Calculated properties

At the r2SCAN+D3(BJ) level, H4MnSOCl2 [C2] shows a cell volume per atom of 14.6 Å3/atom.
According to EAM (force field), W2Al [P-3m1] has a C44 of 58.66 GPa, a Hill-averaged Poisson ratio of 0.341, a longitudinal wave velocity of the polycrystalline aggregate of 4.878 km s⁻¹, a transverse acoustic velocity vT in polycrystalline form of 2.395 km s⁻¹ and a Debye temperature from elastic constants of 311.0 K.
According to r²SCAN, Ca5Ir3O12 [P-62m] has a compression modulus of 137 GPa.
At the GAM level, HfPdNiAl [P6_3mc] shows a density of states within about 0.2 eV of the Fermi energy of 0.597 states/eV per atom.
At the r²SCAN level, the (001) Sc2W2C3 surface [C2/m] (10.3 Å film) shows a surface energy γ of 2.29 J/m^2.
At the HSEsol+SOC level, the (010) La2GaAl5 surface [Amm2] (16.5 Å film) (remark: doubtful: it includes the strain energy of another functional's geometry) shows a surface energy γ of 1.30 J/m^2.
At the SevenNet-0 (machine-learned potential) level, a neutral F vacancy in LiCaGaF6 [P312] (27-atom cell, from the pure elements) shows a defect formation energy of 5.23 eV.
At the GGA-PBEsol level, Al2GeTe [I-42d] shows a compression modulus of 54 GPa.